Simulation summary

## anatase TiO2 [I41/amd], Al on Ti's site, charge +1, spin 1, about Cs symmetry, nucleus: Ti with 6 O at 1.85 to 2.28 Å, 2.06 Å from the atom with the most spin
hybrid DFT (HSE06) results
remark: a lower, rearranged state exists
⁴⁷Ti isotropic hyperfine coupling constant: 2.95 MHz
⁴⁷Ti anisotropic hyperfine coupling b (A∥ = a + 2b): -0.09 MHz
⁴⁷Ti QCC: 37.2 MHz
asymmetry parameter η: 0.59
spin-up minus spin-down electron count in the atom's Voronoi cell: -0.038 electrons
local s-channel spin population (PAW-sphere projection): -0.002 electrons